Computed values

face-centered cubic Ag, diffusion of Ag-site Ni via Ag vacancies, path: the lowest for long-range travel by RPBE (remark: a rival form or path lies close; the same calculation in PBEsol missed its lab check) => ΔVm (> 0 if the migration barrier rises under compression) 4.2 Å^3, strain derivative of the migration barrier for biaxial strain in the (111) plane (tensile positive), minimum over orientations -29 meV/%, strain derivative of the migration barrier for biaxial strain in the (111) plane (tensile positive), maximum over orientations -15 meV/%, minimum strain derivative of the migration barrier over orientations, uniaxial stress along [100] (tensile strain positive) -43 meV/%, max. dE_m/dε over orientations (uniaxial stress ∥ [100], tensile ε > 0) 17 meV/%
hydroxylated α-Al2O3(0001) with 15.3 bridging OH/nm², reaction Ru(chd)(CO)3 → Ru(chd)(CO)2* + CO (neutral ligand's displacement; chd = 1,3-cyclohexadiene), 1.37 nm² supercell by transition-state theory on ωB97M-V//r2SCAN+rVV10 (remark: not checked against measurements; a higher saddle may lie on the way; a lower path may exist; the saddle may be that of another motion) => log₁₀ of the first-order rate constant for reaction from the adsorbed state, in s⁻¹, at 100 °C -12.3, log₁₀ of the first-order rate constant for reaction from the adsorbed state, in s⁻¹, at 200 °C -6.8, log₁₀ of the first-order rate constant for reaction from the adsorbed state, in s⁻¹, at 300 °C -3.2, log₁₀ of the first-order rate constant for reaction from the adsorbed state, in s⁻¹, at 400 °C -0.7
reaction Co(iPr-dad)2(g) + SiH3N(CH3)2(g) → CoSi(s) + 2 CH3CH(CH3)NCCHNC(CH3)CH3(g) + CH3NCH2(g) + 4 H2(g), iPr-dad: 1,4-diisopropyl-1,4-diazabutadiene by ωB97M-V with measured sublimation enthalpies and rev-vdW-DF2's formation energy of the solid (remark: this method missed its lab check) => reaction enthalpy ΔH at T = 298 K 3.60 eV
O vacancy in the near-interface region of a SiO2/Si3N4 heterostructure, 0.2 Å into the a-Si3N4 from interface 1 by r2SCAN meta-GGA (remark: one site in one model; one charge is only metastable; the glass itself may hold the carrier; the defect moves or rebonds away from this site; the same calculation in HSE06 missed its lab check) => defect level (+2/+1) above EV of a-Si3N4 -0.29 eV, defect level (+2/0) above EV of a-Si3N4 -0.80 eV
hexagonal ZrB2 in #191, Mo(i) diffusion by r2SCAN meta-GGA (remark: not checked against measurements) => migration barrier within the (001) plane 1.71 eV, 3D migration barrier 1.82 eV, true interstitial energy above the ground-state configuration on a host lattice site 0.75 eV, interstitial migration energy Em along a path that never takes a substitutional site 0.96 eV
loss of the cyclic C(CHCH3)CHCHCHCHCH ligand from adsorbed Mo(cyclo-C(CHCH3)CHCHCHCHCH) to the Mo(111) surface, leaving Mo* by harmonic transition-state theory on r2SCAN+rVV10//rev-vdW-DF2 (remark: the same calculation in rev-vdW-DF2 missed its lab check on barriers; a much lower path may exist; an earlier saddle may be higher; no saddle, and the path may rise further) => log10(kf/s⁻¹) at 200 °C 1.6, log10(kf/s⁻¹) at 300 °C 3.5, log10(kf/s⁻¹) at 400 °C 4.9, log10 kb (s⁻¹ per site, unit coverages) at 300 °C 5.7
amorphous In-Ga oxide (In:Ga = 1:5), Ga atom (with a share of the trapped electrons; neighbours O at 1.85, 1.98, 2.03 and 2.05 Å; nearest metal Ga at 2.55 Å; 2.21 Å from the defect) at an O vacancy holding one H (charge -1; as H on metal; the missing O was bonded to 3 Ga; nearest metals Ga at 2.1 Å, Ga at 2.2 Å, Ga at 2.3 Å, Ga at 3.1 Å and Ga at 3.7 Å) by r2SCAN meta-GGA (remark: not checked against measurements; a learned potential made the glass; metals trap two of the electrons, and in HSE06 such forms are almost never as stable as charge +1; includes a lasting rearrangement of the glass; without the cell's charged background, about 0.2 eV higher per unit of positive charge; with the core hole its sign may differ) => ΔEB(Ga 1s, initial state) with respect to the pristine-film Ga average -0.01 eV, initial-state Ga 1s core-level binding energy shift relative to the same atom in the defect-free structure 0.05 eV
an extra Mo atom in organosilicate glass (SiCOH) with CH2 as a quarter of its bridges, mean over cells' lowest sites by r2SCAN+rVV10 on r2SCAN geometries (remark: not checked against measurements; the glass is a bond-switching model; inside a band) => (+3/+2) level relative to the valence band maximum -0.67 eV
chlorine substituting for oxygen in amorphous InGaZnO4 with a low density of 4.75 g/cm³, first shell of the O site before the defect is introduced: Ga at 1.82 Å, In at 2.06 and 2.11 Å by DD-PBE0 (remark: a learned potential made the glass; not checked against measurements; one site in one model; the ion has left its site, so it's more like an interstitial near a neutral vacancy; a lower form of another sort isn't counted) => (+1/-1) level's depth below the conduction band minimum 0.59 eV
clean Ru(0001), reaction HfCp(NMe2)3 → Hf(C5H5)(NMe2)2* + NMe2* (HfCp(NMe2)3 = (cyclopentadienyl)tris(dimethylamido)hafnium) at a full inhibitor layer of benzaldehyde (bound by benzaldehyde → C7H5O* + ½ H2; 2.5 per nm²), less one molecule per cell,, 1.57 nm² supercell, gas pressure 10 Pa by transition-state theory on r2SCAN+rVV10 (remark: not checked against measurements; the product can fall back, so it assumes a further step that takes 1 s; with estimated vibrations) => log10 of the net turnover frequency in s⁻¹ at 150 °C, neglecting competing reactions -21.3, log10 of the net turnover frequency in s⁻¹ at 250 °C, neglecting competing reactions -21.2, log10 of the net turnover frequency in s⁻¹ at 350 °C, neglecting competing reactions -21.0
gaseous CH3N(CH3)CH2CH(CH3)OSiH2SiH3 by ωB97X-D3(BJ) => dipole moment 3.01 D
interstitial fluorine in amorphous indium gallium zinc oxide (In:Ga:Zn = 3:1:2), fluoride site in the -1 state, F bound to 2 Zn (2.01, 2.17 Å), EF at the CB edge, ref. ½F2 by HISS (remark: a learned potential made the glass; not checked against measurements; one site in one model) => formation energy in charge state -1 -3.50 eV
hexagonal BaTl2 in #194, r2SCAN lattice parameters and atomic positions by LAK => Sharvin conductance per unit area through the (0001) plane 0.0456 ×10¹⁵ S/m², Sharvin conductance per unit area through the (10-10) plane 0.0697 ×10¹⁵ S/m², Sharvin conductance per unit area through the (11-20) plane 0.0699 ×10¹⁵ S/m², Sharvin conductance per unit area through the (10-11) plane 0.0654 ×10¹⁵ S/m²
gaseous InCl(OH)⁺, singlet, cation of: chloro(hydroxo)indium by ωB97X-D3(BJ) => Hirshfeld charge q(In) 1.11 e, Hirshfeld charge q(Cl) -0.01 e, Hirshfeld charge on the OH ligand -0.10 e
cubic TiN in #225, relaxed [100] tensile loading at a fixed hydrostatic pressure of 8 GPa, with the pressurized crystal as the stress and strain reference by r2SCAN meta-GGA (remark: past the first instability in r2SCAN) => relative change in volume ΔV/V0 under 10% tensile strain 6.9 %, relative change in volume ΔV/V0 under 12.5% tensile strain 8.6 %, relative change in volume ΔV/V0 under 15% tensile strain 10.3 %, relative change in volume ΔV/V0 under 17.5% tensile strain 11.9 %, relative change in volume ΔV/V0 under 20% tensile strain 13.7 %
SiI2OC(CH3)(CHC(CH3)(O))(ads) → SiIOC(CH3)(CHC(CH3)(O))(ads) + I(ads) on NiSi(111) (Ni/Si-terminated) by RPBE//rev-vdW-DF2 (remark: not checked against measurements) => reaction energy with each species adsorbed separately -0.46 eV